SrCaIr3O8 in R3m was studied in LAK (remark: doubtful: it includes the strain energy of another functional's geometry), where its enthalpy of mixing ΔH_mix from the R-3m end members Ca2Ir3O8 and Sr2Ir3O8 equals 4.564 meV/atom.